DFT results

AlB2-type NbB2 [P6/mmm], (10-11) surface by RPBE => adsorption energy of OH by RPBE -0.35 eV, adsorption energy of OOH by RPBE 3.06 eV, adsorption energy of OH less that of OOH by RPBE -3.404 eV
Cd16Be7MoO24 [Pm] by DFT-r2SCAN => volume 12.6 Å³/atom
Na6Si2Se7 [C2/c] by DFT-r2SCAN => density 3.21 g/cm³, energy above competing phases -6 meV/atom, cohesive energy 3.33 eV/atom; vs measured: Na6Si2Se7 (monoclinic): density 3.24 g/cm³
TbNiB4 (111) [I4/mmm] by DFT-r2SCAN => adsorption energy of whole H2S in r2SCAN -0.74 eV
FeCr(PO4)2 [P2_1/m] by r2SCAN+U => elongation of the equilibrium shape 1.43, flatness of the equilibrium shape 1.167, share of the equilibrium shape on its main form of face 40 %, mean surface energy of the equilibrium shape 0.76 J/m², formation energy of a 5 nm particle -2.241 eV per atom, sphericity of the equilibrium shape 0.84
WNi2 [Immm] by DFT (LDA) => shear modulus 120 GPa, Young's modulus 318 GPa
Bi15AlO24 [P1] by r2SCANh => net magnetic moment 0.00 μB/atom
Mn3Ni5 [Cmmm] by DFT-r2SCAN => mean energy of a set of vacancies 1.77 eV
SrSnS3 (010) [Pnma] by r2SCAN+rVV10 => semilocal ionisation energy 6.06 eV, semilocal electron affinity 4.98 eV
RuRh4 [R-3m] by DFT-r2SCAN => density 12.45 g/cm³, energy above competing phases 18 meV/atom, cohesive energy 5.60 eV/atom, states at Fermi level 1.16 per eV per atom
Ge3Se4 [C2/m] by r2SCAN+rVV10 => shear modulus 25 GPa, Young's modulus 66 GPa
NZP-type CaTi4(PO4)6 (11-26) by DFT-r2SCAN => surface energy 1.04 J/m2
Cd2ScSbO6 [P21/c] by DFT-r2SCAN => density 6.79 g/cm³, energy above competing phases -20 meV/atom, cohesive energy 4.66 eV/atom
Fe3Pd13 [Amm2], (011) surface by DFT-r2SCAN => surface energy 1.72 J/m2
K2AuSb [Cmcm] by DFT-r2SCAN => bulk modulus 19 GPa
Ag2ZnGeSeS3 [Cm] by r2SCAN+rVV10 => volume 21.8 Å³/atom
DyNi4Al [Cmmm], point defect H_i by DFT-r2SCAN (remark: 4f moments left out) => binding energy of one added H atom 0.22 eV, volume that one added H atom takes up 2.8 Å³, change of the cell's net moment with one H atom added 0.00 μB
SO3 (100) [P2_1/c] by r2SCAN+rVV10 => surface energy 0.11 J/m2
Ni2Ir (101) [Immm] by r2SCAN+rVV10 => surface energy 2.54 J/m2
Bi4O4Se3 [Amm2], point defect Ge_Se by the study of a defect (r2SCAN, against HSE06's band edges) => defect's formation energy in mid-gap, under the growth that favours it 3.69 eV, defect's formation energy in mid-gap on its cheapest site, under the growth that favours it 3.60 eV
Mn7ZnN2 [P4/mmm] by DFT-r2SCAN => density 6.54 g/cm³, energy above competing phases -24 meV/atom, cohesive energy 3.72 eV/atom, states at Fermi level 0.24 per eV per atom
Ag8Hg3Ge4MoO16 [C2] by DFT-r2SCAN => largest atomic moment 0.77 μB, magnetisation 0.00 T, lead of parallel spins over the best other order -10 meV per magnetic atom
Cr2Si2O7 [C2/m] by DFT-r2SCAN => density 3.93 g/cm³, energy above competing phases 95 meV/atom, cohesive energy 5.95 eV/atom
Pt2Cu13 (1-11) [P-1] by DFT-r2SCAN => surface energy 1.71 J/m2